Simulation summary

- Nb2PtAl3 (space group P3m1): vdW-DF-cx calculated band gap 0.00 eV